clean W(110), reaction AlEt3 → AlEt2* + Et* (AlEt3 = triethylaluminium) at a full inhibitor layer of aniline (bound by aniline → C6H6N* + ½ H2; 2.0 per nm²), A = 1.48 nm², P = 10 Pa by transition-state theory on optB88-vdW//r2SCAN+rVV10 (remark: not checked against measurements; with estimated vibrations) => Arrhenius activation energy of the surface reaction starting from the adsorbed state at 250 °C 0.63 eV, common logarithm of the forward reaction rate coefficient (per second, from the adsorbed state) at 250 °C 7.0, log10 of the backward rate constant (s⁻¹) at 250 °C 4.6, lg of the reactive collision probability at the surface at 250 °C 0.0
F-covered monoclinic HfO₂(-111), 18.3 F atoms/nm², reaction Hf(C2H5)* + F* + Zn(C2H5)2(g) → Hf(C2H5)2* + ZnF(C2H5)(g) at a top Hf atom (originally bonded to already come out onto the surface, 6.3 Å from its site, and has 6 F), reconstructed surface, 1.31 nm² cell by r2SCAN+rVV10 (remark: not checked against measurements; the surface has many rebuilt forms, and lower ones may exist; the surface is metastable, as it has a lower form) => ligand-uptake reaction energy 1.20 eV
cubic diamond (C), In at a substitutional site (In_C), defect charge +1, spin moment 2 μB, concentration 1·10²⁰ cm⁻³, neglecting scattering by free electrons and holes by HSE06 (partly with r2SCAN force constants) + T-matrix and Boltzmann transport (remark: the same calculation in r2SCAN missed its lab check on dopants that give free carriers; leaves out scattering by the defect's spin or reorientation; rough, as its spin state depends on the k-points) => phonon thermal conductivity at room temperature with the defect's mass mismatch but unchanged force constants 571 W/(m K), LTC at room temperature with the defect modelled solely by changes in interatomic force constants 564 W/(m K)
a free-standing (001) film of 6 cation layers cut from monoclinic (P21/c) HfO2, with 3 H2O taken up on each face per 26 Å² cell by r2SCAN+rVV10 (remark: this method missed its lab check) => surface formation energy (mean of both faces, relative to the crystal and free H2O at 0 K) -0.5 J m⁻², average adsorption energy E_ads per H₂O molecule, referenced to the clean slab (negative if favourable) -1.390 eV